{"compound": "amorphous indium gallium zinc oxide with an atomic ratio of In:Ga:Zn = 1:1:4", "system": "Zn atom (bonded to 4 O at 1.94 to 2.09 Å) (the higher in coupling of 2 such), defect-free quenched configuration #3", "method": "HSE06 on r2SCAN geometries", "remark": "such values missed their lab check; a learned potential made the glass", "C_Q(⁶⁷Zn) [MHz]": 21.8}
{"compound": "amorphous In-Ga-Zn oxide (In:Ga:Zn = 1:1:2)", "system": "Zn atom (bonded to 4 O; 3.58 Å from the defect) at interstitial H (charge +1; as a hydroxyl; nearest metals Zn at 2.2 Å, Zn at 2.4 Å, Zn at 2.5 Å, Ga at 2.5 Å and In at 2.7 Å)", "method": "LAK on r2SCAN geometries", "remark": "such values missed their lab check; a learned potential made the glass", "C_Q(⁶⁷Zn) [MHz]": 23.7}
{"compound": "amorphous InGaZnO4", "system": "Zn atom (bonded to 4 O; 2.40 Å from the defect) at interstitial H (charge -1; as a hydroxyl; nearest metals Zn at 2.4 Å, Zn at 2.4 Å, Zn at 2.5 Å, In at 2.7 Å and Ga at 2.8 Å)", "method": "HSE06 on r2SCAN geometries", "remark": "such values missed their lab check; a learned potential made the glass; metals trap two of the electrons, and in HSE06 such forms are almost never as stable as charge +1; includes a lasting rearrangement of the glass", "C_Q(⁶⁷Zn) [MHz]": -30.1}
{"compound": "amorphous indium gallium zinc oxide with an atomic ratio of In:Ga:Zn = 4:2:3", "system": "Zn atom (bonded to 4 O; 2.54 Å from the defect) at interstitial H (charge -1; as a hydroxyl; nearest metals In at 2.3 Å, Zn at 2.5 Å, In at 2.6 Å, Zn at 2.8 Å and In at 2.9 Å)", "method": "DFT-r2SCAN", "remark": "such values missed their lab check; a learned potential made the glass; metals trap two of the electrons, and in HSE06 such forms are almost never as stable as charge +1; includes a lasting rearrangement of the glass", "C_Q(⁶⁷Zn) [MHz]": 13.9, "asymmetry ηQ of the quadrupole coupling tensor": 0.42}
{"compound": "amorphous indium gallium zinc oxide with an atomic ratio of In:Ga:Zn = 5:1:6", "system": "Zn atom (bonded to 4 O; 3.62 Å from the defect) at interstitial H (charge +1; as a hydroxyl; nearest metals Zn at 2.5 Å, Zn at 2.6 Å, In at 2.6 Å, In at 2.6 Å and In at 2.8 Å)", "method": "HSE06 on r2SCAN geometries", "remark": "such values missed their lab check; a learned potential made the glass", "C_Q(⁶⁷Zn) [MHz]": 19.9}
{"compound": "amorphous Ga-Zn mixed oxide with a molar Ga-to-Zn ratio of 2:1", "system": "Zn atom (bonded to 4 O at 1.95 to 2.11 Å), defect-free quenched configuration #2", "method": "DFT-r2SCAN", "remark": "such values missed their lab check; a learned potential made the glass", "C_Q(⁶⁷Zn) [MHz]": 24.0, "asymmetry ηQ of the quadrupole coupling tensor": 0.51}
{"compound": "amorphous indium gallium zinc oxide with an atomic ratio of In:Ga:Zn = 3:1:2", "system": "Zn atom (bonded to 4 O; 2.88 Å from the defect) at an O vacancy holding two H (charge +2; as one H on metal and a hydroxyl; the missing O was bonded to 2 In, 1 Ga and 1 Zn; nearest metals In at 2.0 Å, In at 2.2 Å, Ga at 2.2 Å, Zn at 2.9 Å and Ga at 3.4 Å)", "method": "DFT-r2SCAN", "remark": "such values missed their lab check; a learned potential made the glass", "C_Q(⁶⁷Zn) [MHz]": -29.7, "asymmetry ηQ of the quadrupole coupling tensor": 0.86}
{"compound": "amorphous Ga-Zn mixed oxide with a molar Ga-to-Zn ratio of 1:1", "system": "Zn atom (bonded to 4 O at 1.90 to 2.22 Å), defect-free quenched configuration #2", "method": "r2SCAN with semicore states", "remark": "such values missed their lab check; a learned potential made the glass; the sign means little, as η is near 1", "C_Q(⁶⁷Zn) [MHz]": -30.2}
{"compound": "amorphous In-Ga-Zn oxide (In:Ga:Zn = 1:3:6)", "system": "Zn atom (bonded to 4 O; 3.88 Å from the defect) at interstitial H (charge -1; as H on metal; nearest metals Zn at 1.7 Å, In at 1.9 Å, Zn at 2.8 Å, Zn at 2.9 Å and Zn at 3.2 Å)", "method": "HSE06 on r2SCAN geometries", "remark": "such values missed their lab check; a learned potential made the glass; usually not the lowest form at this charge", "C_Q(⁶⁷Zn) [MHz]": -26.3}
{"compound": "amorphous In-Ga-Zn oxide (In:Ga:Zn = 1:3:2)", "system": "Zn atom (bonded to 5 O; 3.72 Å from the defect) at interstitial H (charge -1; as H on metal; nearest metals Zn at 1.6 Å, Ga at 1.8 Å, Zn at 2.8 Å, Zn at 2.9 Å and Ga at 2.9 Å)", "method": "HSE06 on r2SCAN geometries", "remark": "such values missed their lab check; a learned potential made the glass; usually not the lowest form at this charge", "C_Q(⁶⁷Zn) [MHz]": -9.6}
{"compound": "amorphous In-Zn oxide (In:Zn = 1:3)", "system": "Zn atom (bonded to 4 O; 3.42 Å from the defect) at interstitial H (charge -1; as a hydroxyl; nearest metals Zn at 2.3 Å, Zn at 2.4 Å, Zn at 2.5 Å, Zn at 2.7 Å and Zn at 2.9 Å)", "method": "HSE06 on r2SCAN geometries", "remark": "such values missed their lab check; a learned potential made the glass; it may ionize in a larger cell; metals trap two of the electrons, and in HSE06 such forms are almost never as stable as charge +1; includes a lasting rearrangement of the glass", "C_Q(⁶⁷Zn) [MHz]": 35.6}
{"compound": "amorphous Ga-Zn mixed oxide with a molar Ga-to-Zn ratio of 1:5", "system": "Zn atom (bonded to 4 O; 3.68 Å from the defect) at interstitial H (charge -1; as H on metal; nearest metals Zn at 1.6 Å, Zn at 1.8 Å, Zn at 1.9 Å, Zn at 3.3 Å and Zn at 3.4 Å)", "method": "LAK on r2SCAN geometries", "remark": "such values missed their lab check; a learned potential made the glass; usually not the lowest form at this charge", "C_Q(⁶⁷Zn) [MHz]": -17.5}
{"compound": "amorphous In-Zn mixed oxide with a molar In-to-Zn ratio of 1:2", "system": "Zn atom (bonded to 5 O at 1.96 to 2.21 Å), defect-free quenched configuration #1", "method": "HSE06 on r2SCAN geometries", "remark": "such values missed their lab check; a learned potential made the glass", "C_Q(⁶⁷Zn) [MHz]": 12.8}
{"compound": "amorphous In-Zn mixed oxide with a molar In-to-Zn ratio of 1:1", "system": "Zn atom (with a share of the trapped electrons; neighbours O at 1.97, 2.03 and 2.11 Å; nearest metal In at 2.73 Å; 2.41 Å from the defect) at interstitial H (charge -1; as a hydroxyl; nearest metals Zn at 2.4 Å, Zn at 2.5 Å, In at 2.5 Å, In at 2.6 Å and In at 2.7 Å)", "method": "HSE06 on r2SCAN geometries", "remark": "such values missed their lab check; a learned potential made the glass; it may ionize in a larger cell; metals trap two of the electrons, and in HSE06 such forms are almost never as stable as charge +1; includes a lasting rearrangement of the glass", "C_Q(⁶⁷Zn) [MHz]": 11.1, "asymmetry ηQ of the quadrupole coupling tensor": 0.67}